Computed values

hafnium germanate [Cmmm, orthorhombic]
functional: DFT (PBE)
cell length a: 6.564 angstrom
lattice parameter b: 6.700 angstrom
lattice parameter c: 3.074 angstrom
density ρ: 7.743 g/cm3
⟨dNN⟩: 1.959 angstrom
shortest center-to-vertex distance in the Ge coordination polyhedron: 1.916 angstrom